In the lab, unstrained SiC (3C, F-43m) shows a smallest direct gap of 5.8 eV (X5v-X1c critical point transition, assigned with band calculation, reflectivity). When trigonal SiC (silicon carbide) (No. 156) (-2% (11-20) biaxial strain) is calculated with r2SCAN50, the calculated minimum direct band gap is 6.585 eV.